DFT results

| Formula | Space group | System | Method | Remark | Result |
|---|---|---|---|---|---|
| calcium indium nitride Ca3InN3 | Cmcm | (001) face, 12.5 Å slab | vdW-DF-C09 | - | IP 3.2 eV |
| hafnium titanium tin sulfide HfTiSnS6 | P3m1 | - | HSE06+D3(BJ) | - | computed largest spacing between adjacent energy levels near the Fermi level 1.086 eV; computed HOMO-LUMO energy gap ΔE_HL 1.086 eV |
| L21 ScCu2Al | - | (110) face, 8.7 Å slab | DFT-HSE06 | - | computed electronic band gap 0.0 eV |
| Sr-La-Ag compound SrLa4Ag5 | P4/mmm | (110) face, 8.0 Å slab | HISS | - | computed electronic band gap 0.0 eV |
| scandium hafnium nitride ScHfN | P3m1 | - | PET-MAD-S 1.6 (machine-learned potential) | - | lowest q = 0 optical phonon frequency ν_opt (minus sign if imaginary) 139.1 1/cm |
| Mg-Hf-Ag compound Mg5HfAg4 | P4/mmm | (110) face, 6.7 Å slab | DFT-r2SCAN | - | work function φ 3.8 eV |
| ruthenium monoboride | I4_1md | (110) face, 4.0 Å slab | DFT-HSE06 | - | computed min. direct gap 0.242 eV |
| Pd-Al compound PdAl2 | Fm-3m | substitutional manganese impurity at the palladium site (Mn_Pd), substituted fraction x = 1/16 | DFT-PBEsol | doubtful | density of states N(E) averaged over approximately E_F ± 0.4 eV 0.391 states/eV per atom; cell spin magnetic moment 2.658 μB |
| strontium hafnium phosphide SrHfP2 | R3m | substitutional tellurium impurity at the phosphorus site (Te_P) (6-fold site), substituted fraction x = 1/14 | DFT-r2SCAN | - | substitution energy E_sub 0.3 eV |
| TiTaW | P3m1 | (11-20) surface, 9.0 Å film | r²SCAN+D3(BJ) | - | density of states N(E) averaged over approximately E_F ± 0.2 eV 1.047 states/eV per atom |
| potassium magnesium cadmium arsenide KMg2Cd2As3 | R-3m | (11-20) face, 4.4 Å slab | SOGGA | - | computed electronic band gap 1.3 eV |
| Ta-Mo compound Ta3Mo13 | Amm2 | substitutional niobium impurity at the tantalum site (Nb_Ta) (site 1 of 2), substituted fraction x = 1/6 | DFT-PBEsol | - | density of states N(E) averaged over approximately E_F ± 0.4 eV 0.535 states/eV per atom |
| rubidium lithium aluminum hydride Rb2LiAlH6 | Fm-3m | - | DFT-r2SCAN | - | ΔE_f -0.3 eV per atom |
| SnGe3C2 | P3m1 | (11-20) surface, 3.6 Å film | DFT-HSE06 | - | computed electronic band gap 0.6 eV |
| MoRu4Co | P-6m2 | (11-20) surface, 4.0 Å film | DFT-PBEsol | - | computed electronic band gap 0.0 eV |
| Co-Cu-Al compound CoCu2Al | - | (11-20) surface slab, about 8 Å thick, with titanium in place of the outermost aluminum | DFT-r2SCAN | doubtful | magnetic moment 0.2 Bohr magnetons per atom |